Pt(111)/LaGaO$_3$(110) interface
functional: r2SCAN+rVV10
shortest distance across: 2.05 Å
interface dipole: 1.56 eV